Calculated properties

GGA-PBEsol gives Sc$_2$O$_2$S (I4/mmm) a lowest optical-branch frequency at the BZ center (negative for an imaginary mode) of -68.17 cm⁻¹.
r2SCAN+rVV10 predicts that ordered GeS$_{0.25}$Se$_{0.75}$ (Pm) ([010] axis strained uniaxially by -0.5%) has a calculated minimum direct energy gap of 1.146 eV.